First-principles data

PBE predicts that FeNi3ZnAl3 [P4mm] has a DOS near E_F (about ±0.2 eV) of 0.594 states/eV per atom.
In experiments on unstrained Si3N4 (β, P63/m), a = 7.608, c = 2.91 Å and the density is 3200 kg/m³. PBE predicts that beta-trisilicon tetranitride ((10-10) in-plane biaxial strain of -1%) has a c-axis length of 2.896 Å, a mass density of 3.175 g cm⁻³, an average nearest-neighbor distance of 1.737 Å, a shortest Si nearest-neighbour distance of 1.736 Å, a distance from silicon to the furthest atom in its first coordination sphere of 1.747 Å and an ε_zz (z normal to the (10-10) plane) of 0.710 %.
PET-OMat-S (machine-learned potential) gives BeY3PS4 [P-43m] an E_f of -1.56 eV atom⁻¹.
PBEsol predicts that TiGeO4 [Cmmm] (lattice fixed to that of SnGeO4) has a softest optical mode frequency at q = 0 (negative if unstable) of -173.7 1/cm.
Experiment gives CsCl (Pm-3m) a band gap of 8.3 eV. GW (G₀W₀@PBE) predicts that α-CsCl [Pm-3m] has a calculated band gap E_g of 7.49 eV.
MACE-MPA-0 (machine-learned potential) gives Pd3AgCoIn [P3m1] an elastic stiffness coefficient c11 of 195.0 GPa, an elastic stiffness coefficient c12 of 108.3 GPa, an elastic stiffness coefficient c13 of 79.62 GPa, an elastic stiffness coefficient c33 of 205.9 GPa and an elastic stiffness coefficient c44 of 16.77 GPa.
r2SCAN+rVV10 predicts that Fe2Ni3 [R-3m] has a DOS near E_F (about ±0.2 eV) of 0.922 states/eV per atom, an electron spin polarization in an energy window around E_F of -71.00 % and a maximum site-projected spin moment of 2.755 μ_B.
LDA gives Mg3Cu5O8 [Pm] a DOS near E_F (about ±0.4 eV) of 0.768 states/eV per atom.
PBE+U predicts that Li2Mn3RhO8 [R-3m] has a mean atomic volume of 10.6 Å³/atom.
SevenNet-0 (machine-learned potential) predicts that RuAgCuIn [Pmmm] has a mean atomic volume of 16.3 Å³/atom.
LDA gives CoNiSi4 [R-3m] a DOS near E_F (about ±0.4 eV) of 0.208 states/eV per atom.
PBEsol predicts that In3AlGa2N6 [P31m] has a hole effective mass (harmonic mean over directions) of 0.252 m₀.
PBE+D3(BJ) predicts that a sheet of PbAsSe has a calculated band gap E_g of 0.88 eV.
LDA gives WReS2Se2 [P-6m2] (remark: doubtful: it includes the strain energy of another functional's geometry) an E_f of -0.52 eV atom⁻¹.
PBE gives NiAs-type molybdenum mononitride (-1.5% [0001] uniaxial strain) a DOS near E_F (about ±0.2 eV) of 0.473 states/eV per atom, an average v_F of 6.904 10⁵ m/s, a strain energy E_s of 4.754 meV atom⁻¹ and a tension-positive uniaxial stress of -9.953 GPa.
rSCAN predicts that HfZrNi6 [P-6m2] (remark: doubtful: it includes the strain energy of another functional's geometry) has an E_f of -0.48 eV atom⁻¹.